Simulation summary

Within r2SCAN+rVV10 with HSE06 band edges, F on Se's site in GaSe (space group P-6m2) (site 2g at 0 0 0.35) is found to have a number of singly occupied orbitals in the +1 charge state of 0.00, a number of singly occupied orbitals in the 0 charge state of 1 and a number of singly occupied orbitals in the -1 charge state of 0.00.
Vac_Ge in monoclinic GeP (space group #12) (site 4i at 0.25 0 0.71) was studied in r2SCAN+rVV10 with HSE06 band edges (remark: further charges may be stable), where its number of singly occupied orbitals in the -1 charge state equals 1 and its number of singly occupied orbitals in the -2 charge state equals 0.00.